Q: What does rev-vdW-DF2 give for a sheet of ordered WS0.5Te1.5 in Pm (1L) (remark: doubtful)?
A: The valence band maximum below the vacuum level is 4.91 eV.

Q: What does PBEsol give for the (001) germanium(IV) oxide surface in C2/m (6.0 Å thick)?
A: The valence band maximum below the vacuum level is 8.39 eV.

Q: What does optB86b-vdW give for the (100) layered antiperovskite Na4OI2 surface (11.6 Å thick)?
A: The valence band maximum below the vacuum level is 4.56 eV.

Task: estimate the HISS result for a sheet of Ga6Se5S (remark: doubtful).
Answer: valence band maximum below the vacuum level 6.62 eV

Task: estimate the rSCAN result for the (001) CaMgS2 surface in Cmcm (8.2 Å thick).
Answer: valence band maximum below the vacuum level 5.44 eV

Task: estimate the r2SCAN+rVV10 result for the (110) surface of InAsO4 in I41/amd (9.7 Å film).
Answer: valence band maximum below the vacuum level 8.24 eV

Task: estimate the MS1 result for the (100) HgZn2Te3 surface in I-4m2 (6.6 Å thick).
Answer: valence band maximum below the vacuum level 5.09 eV

Task: estimate the TM result for the (101) Hg2SiTe4 surface in I-42m (5.6 Å thick).
Answer: valence band maximum below the vacuum level 5.32 eV

Task: estimate the r2SCAN result for the (010) surface of Sr2GeO4 in Fddd (13.0 Å film).
Answer: valence band maximum below the vacuum level 5.44 eV

Q: What does r2SCAN+rVV10 give for the (100) CsVSSe2 surface in P-1 (10.9 Å thick)?
A: The valence band maximum below the vacuum level is 3.79 eV.

Q: What does HSE06 give for the (001) Ba2NiN2 surface in I4/mmm (12.6 Å thick)?
A: The valence band maximum below the vacuum level is 2.18 eV.

Task: estimate the mTASK result for the (010) surface of Ca2AlTaO6 in P21/c (10.8 Å film).
Answer: valence band maximum below the vacuum level 5.66 eV

Q: What does HSEsol give for a (100) film of CsBi2F7 (slab thickness of about 7 Å, indexed in the ordered cell, F atoms nearest the surface replaced with Br)?
A: The valence band maximum below the vacuum level is 7.91 eV.

Task: estimate the HLE17 result for the (100) MgCd2SSe2 surface in Imm2 (12.6 Å thick).
Answer: valence band maximum below the vacuum level 7.34 eV

Task: estimate the HSE06 result for the (010) Sr6S5Se surface in C2/m (12.7 Å thick).
Answer: valence band maximum below the vacuum level 4.65 eV

Task: estimate the r2SCAN+D3(BJ) result for the (100) surface of CdZn4S5 in Imm2 (5.8 Å film).
Answer: valence band maximum below the vacuum level 6.19 eV

Q: What does r2SCAN+D3(BJ) give for a sheet of 2H-stannic sulfide (layer count 5)?
A: The valence band maximum below the vacuum level is 7.01 eV.
When SnS2 (P-3m1) is measured, the ionisation energy is 6.44 eV (single crystal, 300 K, slight surface contamination, possible band bending, XPS).

Q: What does HISS give for a (001) film of permanganate of potash (thickness ≈ 11 Å)?
A: The valence band maximum below the vacuum level is 9.33 eV.

Task: estimate the r2SCAN result for the (100) surface of In2GaAs3 in Cmc21 (8.2 Å film).
Answer: valence band maximum below the vacuum level 5.29 eV

Task: estimate the HISS result for the (100) surface of B2NP in Pmn21 (10.0 Å film).
Answer: valence band maximum below the vacuum level 6.06 eV

Q: What does SOGGA give for a sheet of Cd2SnBr6 in C2/m (layer count 2)?
A: The valence band maximum below the vacuum level is 6.21 eV.

Task: estimate the r2SCAN result for the (100) SrHN surface in Cmcm (12.9 Å thick).
Answer: valence band maximum below the vacuum level 2.28 eV

Task: estimate the HSE06 result for the (001) platinum disulphide surface in Fd-3m (10.0 Å thick).
Answer: valence band maximum below the vacuum level 6.21 eV

Q: What does HSE12s give for the (001) surface of YAl3O6 in C2/c (10.2 Å film)?
A: The valence band maximum below the vacuum level is 7.51 eV.

Q: What does HSE06 give for a neutral Se-site vacancy (site 2 of 3) in a sheet of WMoSSe3 (simulation box of 36 atoms) (remark: doubtful)?
A: The valence band maximum below the vacuum level is 5.91 eV.

Q: What does r2SCAN+rVV10 give for Te on the Cl site in a sheet of MnSn2O2Cl2 (sublattice concentration 1/10) (remark: not the ground state)?
A: The valence band maximum below the vacuum level is 4.99 eV.

Task: estimate the N12-SX result for a neutral Cu-site vacancy in a sheet of Cu2CrS4 (simulation box of 28 atoms) (remark: doubtful).
Answer: valence band maximum below the vacuum level 5.93 eV

Task: estimate the r2SCAN+D3(BJ) result for a sheet of Sr2TeBr2 in R-3m (1L).
Answer: valence band maximum below the vacuum level 6.12 eV

Q: What does HSE06 give for the (010) surface of LaCoC in P21/c (6.2 Å film)?
A: The valence band maximum below the vacuum level is 2.54 eV.

Task: estimate the r2SCAN result for the (001) surface of Na4SnSe4 in P-421c (7.3 Å film).
Answer: valence band maximum below the vacuum level 5.93 eV

Q: What does r2SCAN give for the (100) RbKBi2O4 surface in C2 (13.1 Å thick)?
A: The valence band maximum below the vacuum level is 5.20 eV.

Q: What does LDA give for the (100) MgCd2Zn2S5 surface in Imm2 (7.9 Å thick)?
A: The valence band maximum below the vacuum level is 6.15 eV.